Simulation summary

Pt₂GeSi₂ [P2₁/m], (100) surface plane, thickness t = 11.9 Å
functional: DFT-HSE06
remark: doubtful: it includes the strain energy of another functional's geometry
E_surf: 1.00 J/m²

CsAg3Se2 [C2/m], (100) surface, 15.2 Å film
functional: CHGNet 0.3.0 (machine-learned potential)
E_surf: 0.14 J/m²

ZrPd3 [I4/mmm], (100) surface, 4.0 Å film
functional: PET-OMat-S (machine-learned potential)
E_surf: 1.74 J/m²

AuTlS₂ [P4/mbm], (100) surface plane, thickness t = 7.4 Å
functional: vdW-DF3-opt2
E_surf: 0.28 J/m²

MoRu₆ [C2/m], (001) surface plane, thickness t = 11.9 Å
functional: DFT-r2SCAN
E_surf: 3.01 J/m²

CuInSn₂ [P4/mmm], (110) surface plane, thickness t = 6.8 Å
functional: DFT-HSE06
remark: doubtful: it includes the strain energy of another functional's geometry
E_surf: 0.29 J/m²

V₄Mo [R3̄m], (0001) surface plane, thickness t = 17.4 Å
functional: HSE12s
remark: doubtful: it includes the strain energy of another functional's geometry
E_surf: 3.22 J/m²

Y3Sc7 [C2/m], (100) surface, 8.3 Å film
functional: HISS
remark: doubtful: it includes the strain energy of another functional's geometry
E_surf: 1.23 J/m²

ordered In₀.₂₅Al₀.₇₅As [P3m1], (112̄0) surface plane, thickness t = 6.1 Å
functional: DFT (LDA)
remark: doubtful: it includes the strain energy of another functional's geometry
E_surf: 0.81 J/m²

Ti2FeCoSb2 [I-42d], (110) surface, 4.1 Å film
functional: DFT-r2SCAN
remark: doubtful: it includes the strain energy of another functional's geometry
E_surf: 1.65 J/m²

calcium dioxide (CaO₂) [Pna2₁], (100) surface plane, thickness t = 7.0 Å
functional: DFT-PBEsol
E_surf: 1.12 J/m²

SrIrCoB₂ [I4̄m2], (100) surface plane, thickness t = 3.7 Å
functional: r2SCAN+rVV10
E_surf: 2.11 J/m²

La₃Cu [Imm2], (100) surface plane, thickness t = 3.6 Å
functional: DFT-r2SCAN
E_surf: 0.93 J/m²

IrRh2NiAl4 [R-3m], (10-10) surface, 4.8 Å film
functional: DFT-r2SCAN
E_surf: 2.19 J/m²

PdAu2Al6 [Immm], (001) surface, 12.6 Å film
functional: optB86b-vdW
remark: doubtful: it includes the strain energy of another functional's geometry
E_surf: 1.35 J/m²

BaSbAsO₆ [P312], (112̄0) surface plane, thickness t = 7.7 Å
functional: DFT-HSE06
E_surf: 0.89 J/m²

MgRuGa [I4mm], (110) surface plane, thickness t = 13.5 Å
functional: DFT-r2SCAN
E_surf: 1.54 J/m²

Sr₂CuSi [R3m], (112̄0) surface plane, thickness t = 10.4 Å
functional: PET-OMAD-S (machine-learned potential)
E_surf: 0.68 J/m²

BaPt₃ [R3̄m], (112̄0) surface plane, thickness t = 6.8 Å
functional: optPBE-vdW
remark: doubtful: it includes the strain energy of another functional's geometry
E_surf: 1.28 J/m²

CaPtP [P6₃/mmc], (112̄0) surface plane, thickness t = 6.0 Å
functional: DFT-r2SCAN
E_surf: 1.32 J/m²

BaCaZn [P4/nmm], (110) surface plane, thickness t = 10.9 Å
functional: DFT-r2SCAN
E_surf: 0.45 J/m²

Co₅CuAl₆ [Cmmm], (010) surface plane, thickness t = 6.1 Å
functional: EAM (force field)
E_surf: 1.38 J/m²

wurtzite-derived zinc titanium nitride, (010) surface plane, thickness t = 16.2 Å
functional: DFT (LDA)
remark: doubtful: it includes the strain energy of another functional's geometry
E_surf: 1.90 J/m²

La₃AuZn₂ [P4/mmm], (110) surface plane, thickness t = 5.3 Å
functional: PET-OMAD-S (machine-learned potential)
E_surf: 0.76 J/m²